Calculations on TiSnPtTe6 (P3m1) with rVV10 yield an elastic constant C33 of 45.75 GPa, an elastic constant C44 of 8.01 GPa and a Poisson's ratio (Hill average) of 0.348. Calculations on Fr2PIBr4 (I4mm) with HSE06 yield a volume of 43.9 Å³ per atom. Calculations on B1 InAs (-4.5% uniaxial strain along [110]) with optB88-vdW yield a lowest optical phonon at the zone centre (negative if imaginary) of 100.5 cm⁻¹. Calculations on CuAg$_3$ (Pm$\bar{3}$m, No. 221) with r2SCAN+SOC yield a volume of 15.9 Å³ per atom.